Ca₄N₂HI (R-3m) | PBE0+SOC | computed minimum direct energy gap: 3.925 eV | arithmetic mean of the Voigt and Reuss shear moduli: 37.24 GPa | polycrystalline Young's modulus (Hill): 90.78 GPa | elastic constant C11: 131.6 GPa | elastic constant C12: 36.34 GPa | elastic constant C13: 20.69 GPa
Sc₂CoIn (P4/mmm) | HISS (remark: without LO-TO splitting) | top zone-centre optical mode: 270 cm⁻¹
KLiCdSe₂ (I-4m2) | GW (G0W0 from r²SCAN) | computed VBM–CBM gap: 2.77 eV
Ba2V2O7 (C2/m) | DFT (r2SCAN) | ε(0): 9.5; vs experiment: Ba2V2O7 (P-1): static permittivity = 7 (ceramic, microwave frequency, sintered at 950 C)
HfWNb₂C₄ (Pmmm) | hybrid DFT (HSE06) | computed VBM–CBM gap: 0.00 eV
InMnGaF₆ (P312), -3% biaxial strain in the (0001) plane | PBEsol0 | computed VBM–CBM gap: 5.10 eV
ScInS2 (P63/mmc), -1.5% biaxial strain in the (0001) plane | hybrid DFT (HSE06) | computed minimum direct energy gap: 2.188 eV | energy difference ΔE with respect to the unstrained lattice: 3.566 meV/atom | mean biaxial stress (tension positive): -1.728 GPa
In₃AlAs₄ (R3m), +0.8% uniaxial strain along [11-20] | r²SCAN+D4 | volume: 26.8 Å³ per atom
BaCa₂P₂ (P-3m1) | MACE-MPA-0 (machine-learned potential) | volume: 30.5 Å³ per atom
NaInCl4 (I-4) | hybrid DFT (HSE06) | computed minimum direct energy gap: 5.170 eV
BaRuNiO₆ (P312) | hybrid DFT (HSE06) | ΔHf: -1.23 eV atom⁻¹
LiCo₂Si (Fm-3m) | DFT-PBEsol (remark: without LO-TO splitting) | top zone-centre optical mode: 555 cm⁻¹
MgO2 (Pa-3), -1.5% biaxial strain in the (001) plane | PBEsol+D3(BJ) (remark: without LO-TO splitting) | top zone-centre optical mode: 925 cm⁻¹
MgYIr₄ (F-43m) | r²SCAN+rVV10 | near-Fermi-level density of states (DOS, window half-width ≈ 0.2 eV): 0.866 states/eV per atom
stannite-type Cu₂HgGeS₄ | r²SCAN+rVV10 | ΔHf: -0.44 eV atom⁻¹
GaAlP₂ (P3m1), +3% uniaxial strain along [11-20] | GFN1-xTB (tight binding) | energy difference ΔE with respect to the unstrained lattice: 5.894 meV/atom | longitudinal stress in uniaxial tension (+) or compression (−): 2.832 GPa
InGa₂AlP₄ (P-4m2) | PBEsol on HSE06 bands with spin–orbit coupling | hole mobility μh at 300 K (averaged over directions): 183.4 cm2/V·s | hole mobility in the ab plane at 300 K: 195.2 cm2/V·s | μh (∥ c, 300 K): 159.8 cm2/V·s
Ta₂Cu₃IrAl₂ (P4mm) | MACE-MPA-0 (machine-learned potential) | volume: 14.2 Å³ per atom
Pb3Sn2S4Se (R3m), +0.8% biaxial strain in the (0001) plane | PET-OMAD-S (machine-learned potential) | energy difference ΔE with respect to the unstrained lattice: 0.575 meV/atom | mean biaxial stress (tension positive): 0.455 GPa
Zn4SnS5 (I4/mmm) | hybrid DFT (HSE06) | ΔHf: -0.52 eV atom⁻¹
Ti₂TaW₅ (C2/m) | PET-OMAD-S (machine-learned potential) | lowest zone-centre optic mode frequency (negative when imaginary): 121.0 cm⁻¹
Ga₂PSb (I-42d) | PET-OMat-S (machine-learned potential) | highest Gamma-point phonon wavenumber of the calculated cell: 335.1 cm⁻¹
HfNi₂Si₂ (I4/mmm), at 15 GPa | DFT-PBEsol | computed VBM–CBM gap: 0.00 eV
GeSb₄STe₆ (P-3m1) | r²SCAN+rVV10 | computed VBM–CBM gap: 0.29 eV
Co₃MoN₄ (Pmn2₁) | DFT (r2SCAN) | volume: 9.9 Å³ per atom
CsAlTe₂ (C2) | DFT-PBEsol | mean distance between the aluminum site and the 4 closest atoms: 2.624 Å
BiSbS₃ (Pmn2₁) | r²SCAN+rVV10 | volume: 24.9 Å³ per atom
Cd₃MgSe₄ (I-42m) | WC | computed VBM–CBM gap: 0.96 eV
Pb₄CdS₃Se₂ (R3m) | hybrid DFT (HSE06) | computed minimum direct energy gap: 0.969 eV
CoIr2Si6 (P-3m1) | TM | volume: 14.2 Å³ per atom
Cd₂HgBe₂Te₅ (R3m) | SevenNet-0+D3(BJ) (machine-learned potential) (remark: without LO-TO splitting) | top zone-centre optical mode: 436 cm⁻¹
Rh2In3 (P-3m1), -0.8% uniaxial strain along [0001] | HISS | near-Fermi-level density of states (DOS, window half-width ≈ 0.2 eV): 0.499 states/eV per atom | energy difference ΔE with respect to the unstrained lattice: 0.813 meV/atom | longitudinal stress in uniaxial tension (+) or compression (−): -1.492 GPa